Computed values

crystal  symmetry  functional  remark  result  experimental value
RbAuO2  Cmcm, #63  r2SCANh  -  calculated smallest direct band-gap energy E_g,dir 3.36 eV; ρ 6.08 g/cm3  density = 6.2 g/cm³ (KCuO2 type, X-ray diffraction)
AgAlSiSe4  I-4, #82  hybrid DFT (HSE06)  -  calculated smallest direct band-gap energy E_g,dir 3.37 eV  -
KLuTe2  R-3m, #166  hybrid DFT (HSE06)  -  calculated smallest direct band-gap energy E_g,dir 3.14 eV  -
PbAlF5  P4  DFT (r2SCAN)  -  calculated smallest direct band-gap energy E_g,dir 6.17 eV  -
Zn2GaSbO6  R3  hybrid DFT (HSE06)  -  calculated smallest direct band-gap energy E_g,dir 3.89 eV  -
Rb2GeCl2F4  I4/mmm, #139  hybrid DFT (HSE06)  -  calculated smallest direct band-gap energy E_g,dir 6.27 eV; ρ 3.29 g/cm3  -
Er3CuSiS7  P63, #173  hybrid DFT (HSE06)  4f levels left out  calculated smallest direct band-gap energy E_g,dir 3.04 eV  -
RbTlSb2Te4  R-3m, #166  r2SCAN+rVV10  -  calculated smallest direct band-gap energy E_g,dir 0.64 eV  -